Calculated properties

1. trigonal ordered LiNbSe$_{1.5}$S$_{0.5}$ (P3m1, #156), uniaxial [11$\bar{2}$0] strain of +3%: PET-OMAD-S+D3(BJ) (machine-learned potential) mean atomic volume 16.4 Å³/atom
2. cubic Ca1 Mg1 Si1 (F$\bar{4}$3m, #216): GGA-PBEsol reciprocal of the direction-averaged inverse hole effective mass 1.132 m0, G$_{VRH}$ 31.58 GPa, Young's modulus (Voigt–Reuss–Hill average) 77.09 GPa, C$_{11}$ 102.0 GPa, C$_{12}$ 17.99 GPa
3. monoclinic Cl2 H2 O2 Pb1 Sr1 (Cm, #8): r²SCAN E$_{form}$ -1.83 eV atom⁻¹
4. Ca3Zn3Bi2SbH3 (R3): GGA-PBEsol theoretical band-gap energy 0.71 eV
5. orthorhombic C1 N4 Si2 (Aea2, #41), (001) biaxial strain, ε = +1%: EV93 direction-averaged optical dielectric constant 3.411, isotropically averaged refractive index n(λ → ∞) 1.847
6. In2S2Te (I41md): PET-OMAD-S (machine-learned potential) G$_{VRH}$ 11.03 GPa, Young's modulus (Voigt–Reuss–Hill average) 27.48 GPa, C$_{11}$ 46.63 GPa, C$_{12}$ 2.38 GPa, C$_{13}$ 9.71 GPa, C$_{33}$ 27.71 GPa
7. rhombohedral ordered MgSe$_{0.5}$Te$_{0.5}$ (R$\bar{3}$m, #166): GGA-PBEsol reciprocal of the direction-averaged inverse hole effective mass 0.295 m0, G$_{VRH}$ 37.49 GPa, Young's modulus (Voigt–Reuss–Hill average) 92.09 GPa, total energy with respect to the R3m structure -19.39 meV/atom, ν$_H$ 0.228
8. cubic Au2 Ni1 Zn1 (Fm$\bar{3}$m, #225): HISS B$_0$ 155 GPa